formula, space group, method, electric field gradient Vzz at Ru [×10²¹ V/m²], asymmetry parameter of the electric field gradient at Ru, Ru quadrupolar coupling magnitude [MHz], highest nuclear quadrupole resonance frequency of ruthenium [MHz], electric field gradient Vzz at O [×10²¹ V/m²], asymmetry parameter of the electric field gradient at O
RuCaRa2O6, Fm-3m, DFT (r2SCAN), -6.38, 0.00, 70.9, 21.3, 4.17, 0.50